Simulation summary

N_O defect near the interface between amorphous Al2O3 and the amorphous InGa3Zn2O8 beneath it, site with 2 Ga and 2 Zn neighbors in amorphous InGa3Zn2O8, 2.5 Å away from interface 1 by HISS (remark: one site in one model; a metastable level in HSE06; the same calculation in HSE06 missed its lab check) => transition level above valence band of amorphous InGa3Zn2O8 (0/-1) 2.29 eV